DFT results

monoclinic C$_4$HCl$_2$NO$_2$ (P2$_1$/c) by r2SCAN+rVV10 -> C 2p electron count per atom (filled states) 2.2, occupied C 2p band center relative to the valence band maximum -5.75 eV, H 1s electron count per atom (filled states) 0.5, occupied H 1s band center relative to the valence band maximum -8.19 eV, O 2p electron count per atom (filled states) 4.6, occupied O 2p band center relative to the valence band maximum -3.41 eV
elpasolite Cs$_2$KEuCl$_6$ by r2SCAN+rVV10 -> electron density-of-states effective mass 4.5 m_0, effective density of states at the conduction band edge at 300 K 2.4e+20 cm^-3, spacing of the two lowest conduction bands in the spin channel of the CBM 4.91 eV, energy separation to the opposite-spin conduction band minimum 3.97 eV, hole effective mass m$_p$* 6.2 m_0, hole density-of-states effective mass 4.3 m_0
monoclinic BaAlBO$_4$ (Cm) by r2SCAN meta-GGA -> hole effective mass along [010] 1.1 m_0, effective mass of holes at 13° to the a-axis 2.0 m_0, m* of holes at 13° from the normal to (001) 13 m_0
cubic YB$_{12}$ (Fm-3m) by r2SCAN meta-GGA -> Y 4d electron count per atom (filled states) 1.9, Y 4d-band center vs. E$_F$ (occupied states) -4.56 eV, B 2p electron count per atom (filled states) 2.3, B 2p-band center vs. E$_F$ (occupied states) -5.12 eV
tetragonal TiV$_2$PdN (P4/mmm) by r2SCAN meta-GGA -> bulk modulus B 199 GPa
rhombohedral MgMnCl$_4$ (R-3m) by r2SCAN+U+rVV10 -> energy above the ground-state hull 1 meV per atom, mass per unit volume 2.72 g/cm^3
tetragonal CrNi$_{12}$Cu$_3$ (P4/mmm) by r2SCAN meta-GGA -> Cr-3d N(E$_F$) per eV per Cr atom 1.19, Ni-3d N(E$_F$) per eV per Ni atom 0.87, Cu-3d N(E$_F$) per eV per Cu atom 0.23
orthorhombic SrYCuS$_3$ (Pnma) by r2SCAN with spin–orbit coupling -> hole-band spin splitting 0.00 meV, VB spin-splitting coefficient α 0.00 eV Å, conduction-band spin splitting 0.00 meV, conduction-band spin-splitting coefficient α 0.00 eV Å
monoclinic PdSnAs$_2$ (C2/m) by r2SCAN meta-GGA -> CIE 1976 lightness 80, a* (CIELAB colour) 1, b* value -2, CIELAB chroma C* 3
orthorhombic MgZrNi (Cmcm) by r2SCAN meta-GGA -> shear elastic modulus 40.9 GPa, Young's modulus of elasticity 104 GPa, Poisson's ratio (μ) 0.27, mass per unit volume 5.21 g/cm^3, B 75.1 GPa, universal elastic anisotropy (A$_U$) 1.9
triclinic C$_{13}$H$_{14}$CuN$_2$O$_6$ (P-1) by r2SCAN+rVV10 -> cell volume per atom 9 Å³ per atom
orthorhombic CoCrO$_4$ (Pnma) by r2SCAN+U -> Néel temperature 45 K, mean-field transition temperature T$_{MF}$ 70 K, paramagnetic Curie–Weiss temperature -85 K, magnon bandwidth 13 meV, maximum magnon velocity 5.5 km/s, lowest magnon velocity 2.9 km/s [experimental value: CoCrO4 (phase not stated): Néel temperature 14 K]
rhombohedral InTiS$_2$ (R-3m) by r2SCAN meta-GGA -> ε$_2$^inter(3 eV) 4.0, ε$_2$^inter(5 eV) 8.7
monoclinic ZnN$_2$H$_4$Te (P2$_1$) by r2SCAN+rVV10 (remark: elastically unstable) -> mass per unit volume 3.66 g/cm^3
MgNi3P2 (C2/m) by r2SCAN meta-GGA -> formation energy -0.6 eV atom⁻¹
tetragonal BaYCuCoO$_5$ (P4mm) by r2SCAN+U -> electron density-of-states effective mass 2.3 m_0, effective density of states at the conduction band edge at 300 K 8.6e+19 cm^-3, spacing of the two lowest conduction bands in the spin channel of the CBM 0.77 eV, hole effective mass m$_p$* 0.56 m_0, hole density-of-states effective mass 2.6 m_0, N$_V$ (300 K) 1.1e+20 cm^-3